- A-La₂O₃, copper-on-lanthanum substitution, spin-polarized, total moment 1 μB at charge state +1 and 0 μB at charge state 0: DD-r2SCAN (remark: it has rearranged away from the named sites; the same atoms are lower as another defect; the host itself traps this carrier about as well) trap level E_t − E_v (+1/0) 1.20 eV, trap depth E_c − E_t (+1/0) 4.83 eV
- monoclinic HfO2 (P21/c), Ta on Hf's site next to interstitial N, in its lowest form at each charge: r²SCAN (remark: the pair may not be bound; not checked against measurements) trap level E_t − E_v (+3/+2) 0.98 eV, dε(+3/+2)/dP, referenced to the VBM -15 meV/GPa, pressure coefficient of the depth of the (+3/+2) charge transition level below the conduction band edge 21 meV/GPa
- cubic ZnS, arsenic interstitial defect: HSE (remark: a lower state may be missing; a charge may not be stable; the host's gap may be too narrow; the guest may have taken a host atom's site; this method missed its lab check) trap level E_t − E_v (+3/+2) 0.65 eV, trap depth E_c − E_t (+3/+2) 2.73 eV, trap level E_t − E_v (+2/+1) 0.65 eV, trap depth E_c − E_t (+2/+1) 2.73 eV
- monoclinic Ga₂O₃, complex formed by an iron-on-gallium substitution and a hafnium-on-gallium substitution, lowest-energy structure taken separately for each charge: DD-r2SCAN (remark: not checked against measurements) trap level E_t − E_v (+1/0) 4.08 eV, dε(+1/0)/dP, referenced to the VBM 17 meV/GPa, pressure coefficient of the depth of the (+1/0) charge transition level below the conduction band edge 28 meV/GPa
- galena (PbS) (Fm-3m), tin-on-sulfur substitution: r2SCAN+rVV10 with HSE06 band edges (remark: spin-orbit coupling matters here, and is left out; a lower state may be missing; a charge may not be stable; this method missed its lab check) trap level E_t − E_v (0/-1) 0.36 eV, trap depth E_c − E_t (0/-1) 0.44 eV, trap level E_t − E_v (-1/-2) 0.38 eV, trap depth E_c − E_t (-1/-2) 0.43 eV
- β-Si₃N₄, complex formed by an aluminum-on-silicon substitution and a carbon-on-silicon substitution, total magnetization (μB): 1 for q = 0, 0 for q = -1, metastable minimum for q = 0: DD-r2SCAN trap level E_t − E_v (0/-1) 1.45 eV, trap depth E_c − E_t (0/-1) 5.50 eV
- As2Se3 (C2/m), Be on As's site, on the 4i site with 6 Se neighbours at a mean 2.68 Å: HSE (remark: this method missed its lab check) trap level E_t − E_v (+1/-1) 0.21 eV, trap depth E_c − E_t (+1/-1) 0.81 eV
- Ge4SeS3 (P-1), Cu on Ge's site, an ordered alloy, on the 2i site with 2 S + 1 Se neighbours at a mean 2.48 Å: HSE (remark: less sure for a partly filled d or f shell; a charge may not be stable; this method missed its lab check) trap level E_t − E_v (-1/-3) 1.63 eV, trap depth E_c − E_t (-1/-3) 0.01 eV